HSE06 on r2SCAN geometries run on amorphous InGaZnO₄ quenched at 270 K/ps, Zn atom (bonded to 3 O; to 4 O without the defect; 1.69 Å from the defect) at an O vacancy (charge 0; the missing O was bonded to 2 In and 1 Zn; nearest metals Zn at 1.7 Å, In at 1.9 Å, In at 2.4 Å, Zn at 2.9 Å and Zn at 3.1 Å) (remark: such values missed their lab check; a learned potential made the glass) finished: zinc-67 quadrupolar coupling C_Q = -13.4 MHz